Simulation summary

## Ir4CoAl5 (space group P4/mmm), (110) surface, 4.2 Å film
DFT-PBEsol results
surface energy per unit area: 2.4 J/m²

## Fe3Si (space group Fm-3m), Zr substituting for Fe (next to 4 Fe and 4 Si), 1 in 24
DFT-r2SCAN results
energy of substitution: 0.8 eV

## Sc5ZrIn4 (space group P4/mmm), (101) facet, 9.7 Å thick
DFT-HSE06 results
vacuum work function: 3.5 eV

## Rb2SrSn2Se4 (space group C2/m), (010) facet, 8.4 Å thick
DFT-PBEsol results
surface energy per unit area: 0.3 J/m²